W<sub>3</sub>Ge<sub>2</sub>Si<sub>4</sub> (100) (C2/m), 17.8 Å thick film by LDA → density of states within about 0.2 eV of the Fermi energy 0.316 states/eV per atom